First-principles data

r²SCAN predicts that Nd3MgIn2 [P-3m1] has a bulk modulus B of 51 GPa.

r²SCAN predicts that a (001)-oriented surface of Sm<sub>2</sub>PbO [P4/nmm] has a γ<sub>surf</sub> of 0.5 J m⁻².